Calculated properties

compound & symmetry & case & method & remark & result \\
\hline
6-cation-layer unsupported (100) slab of anatase TiO$_2$ (space group I41/amd) & - & pristine surface & PBEsol on r2SCAN+rVV10 geometries & not checked against measurements & surface energy γ (mean of both faces) 0.7 J m-2; absolute vacuum-level difference between the two surfaces 0.00 eV \\
free-standing (100) slab of antipolar orthorhombic (Pbca) HfO$_2$ with 2 cation layers & - & bare slab, Miller indices for a 10.0 × 5.2 × 5.0 Å cell & r2SCAN on r2SCAN+rVV10 geometries & not checked against measurements & surface energy γ (mean of both faces) 1.9 J m-2; excess energy over the monoclinic bulk crystal (space group P21/c) 1643.7 meV per cation; energy of the parent bulk crystal relative to the bulk monoclinic (P21/c) phase 44.1 meV per cation; absolute vacuum-level difference between the two surfaces 0.00 eV \\
slab model of the monoclinic Hf$_{0.5}$Zr$_{0.5}$O$_2$ (111) surface (P21/c, free-standing, 5 cation layers) & - & hafnium and zirconium occupying alternate planes, 3 NH$_3$ added to each face of the 49 Å² cell & one-shot HSE06 on r2SCAN+rVV10 orbitals and geometries & not checked against measurements & surface energy γ (mean of both faces, relative to the crystal and free NH3 at 0 K) 0.5 J m-2; E − E$_{ref}$ (ref.: bulk monoclinic P21/c with isolated NH$_3$ at 0 K) 152.5 meV per cation; binding energy per adsorbed NH$_3$ relative to the pristine film (negative for favorable binding) -0.810 eV \\
freestanding ZrO$_2$ membrane with (001) faces and 8 cation layers, derived from the tetragonal P42/nmc polymorph & - & bare slab, Miller indices for a 3.6 × 3.6 × 5.2 Å cell & one-shot HSE06 on r2SCAN+rVV10 orbitals and geometries & not checked against measurements & surface energy γ (mean of both faces) 1.3 J m-2; excess energy over the monoclinic bulk crystal (space group P21/c) 352.8 meV per cation; energy of the parent bulk crystal relative to the bulk monoclinic (P21/c) phase 96.6 meV per cation \\
(310)-oriented monoclinic CuAl surface & C2/m & outer planes as cut: Cu/Cu/Al/Cu at depths of 0.0/0.3/0.5/0.8 Å, axes: 12.1 × 4.1 × 6.9 Å & optB88-vdW//rev-vdW-DF2 & not checked against measurements & surface energy γ (at mid-range chemical potentials) 1.7 J m-2 \\
cubic NiAl & Pm$\bar{3}$m & crystal surface cut parallel to the (5 $\bar{1}$ 1) plane, unreconstructed, vicinal to Al-ended (100), lowest-energy edge termination in PBEsol at midway chemical potentials, whose least coordinated atom is Al with 7 neighbours, with 1 fewer Al atom per period than the crystal and its terraces would have & DFT-PBEsol & not checked against measurements & surface energy γ (chemical potentials midway between the pure elements' limits) 2.2 J m-2 \\
(210)-oriented cubic CoSi surface & P2$_1$3 & outer planes as cut: CoSi/CoSi/CoSi/Si at depths of 0.0/1.4/1.6/1.7 Å & optB88-vdW//rev-vdW-DF2 & not checked against measurements & surface energy γ 2.7 J m-2 \\
freestanding (110)-oriented cubic fluorite CeO$_2$ (Fm-3m) film 9 cation layers thick & - & pristine surface & LDA on r2SCAN+rVV10 geometries & not checked against measurements & surface energy γ (mean of both faces) 1.3 J m-2; energy relative to the bulk cubic (fluorite, Fm-3m) phase 387.9 meV per cation; absolute vacuum-level difference between the two surfaces 0.00 eV \\
(11$\bar{2}$1)-oriented trigonal Ni$_2$Al$_3$ surface & P$\bar{3}$m1 & outer planes as cut: Al/Ni/Al/Al at depths of 0.0/0.3/0.7/1.2 Å, axes: 4.0 × 4.0 × 4.9 Å & rev-vdW-DF2 & not checked against measurements & surface energy γ (at mid-range chemical potentials) 2.0 J m-2; surface energy γ (Al-poor limit) 2.0 J m-2; surface energy γ (Al-rich limit) 1.9 J m-2 \\
(101)-oriented tetragonal ZrAl$_3$ surface & I4/mmm & outer planes as cut: Al/Al/Zr/Al at depths of 0.0/0.5/1.0/1.5 Å, axes: 4.0 × 4.0 × 17.3 Å & r2SCAN+rVV10//rev-vdW-DF2 & not checked against measurements & surface energy γ (at mid-range chemical potentials) 1.9 J m-2 \\
RuAl & Pm-3m & (301) surface, unreconstructed, vicinal to Al-ended (100), second lowest-energy edge termination in PBEsol at midway chemical potentials, whose least coordinated atom is Al with 8 neighbours, with 0.5 fewer Al atoms per period than the crystal and its terraces would have & r2SCAN+rVV10 on rescaled PBEsol geometries & not checked against measurements & surface energy γ (chemical potentials midway between the pure elements' limits) 2.1 J m-2 \\
free-standing (0001) film of 5 cation layers cut from layered hexagonal (P63/mmc) AlN & - & bare slab, Miller indices for a 3.3 × 3.3 × 4.1 Å cell & PBEsol on r2SCAN+rVV10 geometries & not checked against measurements & surface energy γ (mean of both faces) 1.0 J m-2; energy difference ΔE relative to the bulk P63mc wurtzite polymorph 407.3 meV per cation; energy of the crystal that it was cut from relative to the bulk wurtzite (P63mc) phase 183.6 meV per cation; absolute vacuum-level difference between the two surfaces 0.00 eV \\
(101)-oriented tetragonal Al$_3$Ti surface & I4/mmm & outer planes as cut: Al/Al/Al/Ti at depths of 0.0/0.9/1.8/2.6 Å, axes: 3.8 × 3.8 × 8.6 Å & optB88-vdW//rev-vdW-DF2 & not checked against measurements & surface energy γ (at mid-range chemical potentials) 1.6 J m-2 \\
(213)-oriented tetragonal VAl$_3$ surface & I4/mmm & outer planes as cut: Al/Al/V/Al at depths of 0.0/0.4/0.7/1.1 Å, axes: 3.8 × 3.8 × 8.3 Å & r2SCAN+rVV10//rev-vdW-DF2 & not checked against measurements & surface energy γ (at mid-range chemical potentials) 1.9 J m-2 \\
free-standing rutile (P42/mnm) SnO$_2$(100) slab with 6 cation layers & - & 2×1 slab, coverage of 1 NH$_3$ per 30 Å² on each face & r2SCAN+rVV10 & not checked against measurements & surface energy γ (mean of both faces, relative to the crystal and free NH3 at 0 K) 0.7 J m-2; energy with respect to bulk rutile (P42/mnm) and gas-phase NH$_3$ at 0 K 221.8 meV per cation; binding energy per adsorbed NH$_3$ relative to the pristine film (negative for favorable binding) -1.859 eV \\
a free-standing (100) film of 6 cation layers cut from β (C2/m) Ga2O3 & - & indexed on a 12.2 × 3.0 × 5.8 Å cell, 2×1 cell, with 1 × (O added as a peroxide) on each face per 35 Å² cell & r2SCAN on r2SCAN+rVV10 geometries & not checked against measurements & surface energy γ (mean of both faces, relative to the crystal and free O2 at 0 K) 1.2 J m-2; energy relative to the bulk β (C2/m) phase and free O2 at 0 K 222.6 meV per cation; E$_{ads}$ per O bound as peroxide (vs. bare film + O$_2$, negative if favorable) 1.184 eV; absolute vacuum-level difference between the two surfaces 0.01 eV \\
MoSi$_2$ & - & crystal surface cut parallel to the (4 3 $\bar{1}$) plane, C11b structure, unreconstructed, vicinal to (110), second lowest-energy edge termination in PBEsol at midway chemical potentials, whose least coordinated atom is Si with 5 neighbours, with 1 more Si atom per period than the crystal and its terraces would have & DFT-PBEsol & not checked against measurements & surface energy γ (chemical potentials midway between the pure elements' limits) 2.6 J m-2 \\